Calculated properties

PBEsol run on westerveldite (FeAs), biaxially strained by +0.75% in the (100) plane finished: maximum first-shell bond length around arsenic = 2.470 Å, strain component in the direction normal to (100) = -0.589 %
PBE run on Al8GaInAs10 [Cm, #8], biaxially strained by -1% in the (100) plane finished: maximum first-shell bond length around arsenic = 2.639 Å, strain component in the direction normal to (100) = 0.607 %
PBEsol run on Al3As2Sb [Imm2, #44], biaxially strained by -2% in the (001) plane finished: maximum first-shell bond length around arsenic = 2.468 Å, strain component in the direction normal to (001) = 1.991 %
r2SCAN run on Cu6SbAsSe8 [Amm2, #38], biaxially strained by +0.75% in the (001) plane finished: maximum first-shell bond length around arsenic = 2.488 Å, strain component in the direction normal to (001) = -0.963 %
PBEsol run on CuAsF4 [Cmmm, #65], at 6 GPa finished: maximum first-shell bond length around arsenic = 2.137 Å, volume change = -6.601 %
r2SCAN run on TaNbAsP [Pmm2], -0.75% biaxial strain in the (001) plane finished: maximum first-shell bond length around arsenic = 2.612 Å, strain component in the direction normal to (001) = 0.697 %
LDA run on In4NAs3 [Pmm2], +2% biaxial strain in the (010) plane finished: maximum first-shell bond length around arsenic = 2.660 Å, strain component in the direction normal to (010) = -1.321 %
rVV10 run on AsSb3 [Cm], +1% biaxial strain in the (100) plane finished: maximum first-shell bond length around arsenic = 2.796 Å
PBEsol run on Al3GaAs4 [Amm2, #38], biaxially strained by -2.4% in the (100) plane finished: maximum first-shell bond length around arsenic = 2.449 Å, strain component in the direction normal to (100) = 1.639 %
PBEsol run on In2Ga3AsN4 [P1], +1.6% uniaxial strain along [001] finished: maximum first-shell bond length around arsenic = 2.519 Å, mean lateral strain ε_lat = -0.431 %
rev-vdW-DF2 run on Sn4AsF4Cl [Cm, #8], at 1.5 GPa finished: maximum first-shell bond length around arsenic = 2.779 Å, volume change = -6.377 %
PBEsol run on FeOsSb3As [Pm, #6], uniaxial strain ε = +1.5% along [010] finished: maximum first-shell bond length around arsenic = 2.780 Å, mean lateral strain ε_lat = -0.277 %
r2SCAN run on GaB5As6 [Pmm2, #25], uniaxial strain ε = -2% along [001] finished: maximum first-shell bond length around arsenic = 2.312 Å, mean lateral strain ε_lat = 0.456 %
PBE run on PbAs2S4 [Pnma], -2.25% uniaxial strain along [001] finished: maximum first-shell bond length around arsenic = 2.752 Å, mean lateral strain ε_lat = 0.623 %
PBEsol run on Nb2AsP [Pc], +1.5% biaxial strain in the (001) plane finished: maximum first-shell bond length around arsenic = 2.654 Å, strain component in the direction normal to (001) = -1.527 %
PBEsol run on marcasite-type RuAs2 [Pnnm], +1.6% biaxial strain in the (001) plane finished: maximum first-shell bond length around arsenic = 2.537 Å, strain component in the direction normal to (001) = -0.811 %
r2SCAN run on In4P2AsSb [Pm, #6], uniaxial strain ε = +1.5% along [001] finished: maximum first-shell bond length around arsenic = 2.717 Å, mean lateral strain ε_lat = -0.405 %
PBEsol run on BiCu4As3S4 [Pm, #6], biaxially strained by -1.6% in the (001) plane finished: maximum first-shell bond length around arsenic = 2.517 Å, strain component in the direction normal to (001) = 1.596 %
PBE run on AlGa4AsPSb3 [Cm, #8], uniaxial strain ε = +3% along [001] finished: maximum first-shell bond length around arsenic = 2.574 Å, mean lateral strain ε_lat = -0.468 %
r2SCAN+D3(BJ) run on AsI3 [R-3, #148], at 1 GPa (remark: doubtful) finished: maximum first-shell bond length around arsenic = 2.966 Å, volume change = -8.477 %
PBEsol run on GaInAsSb [Pmm2, #25], biaxially strained by +0.75% in the (001) plane finished: maximum first-shell bond length around arsenic = 2.646 Å, strain component in the direction normal to (001) = -0.779 %
PBEsol run on In7NP3As3 [Imm2, #44] finished: maximum first-shell bond length around arsenic = 2.607 Å
PBE run on Cr4KCsAs4 [C2/m, #12], at 1 GPa finished: maximum first-shell bond length around arsenic = 2.488 Å, volume change = -1.886 %
r2SCAN run on Ga4AsSb3 [Cm, #8], at 1 GPa finished: maximum first-shell bond length around arsenic = 2.521 Å, volume change = -1.667 %